First-principles data

| Formula | Case | Theory | Remark | out-of-plane distance from the center plane of the sheet [Å] |
|---|---|---|---|---|
| individual Cd atom on a free-standing 1H-WSe₂ membrane with a hole of one W atom and the six Se atoms bonded to it | relaxed adsorption geometry | r²SCAN+rVV10 | this method missed its lab check | 0.00 |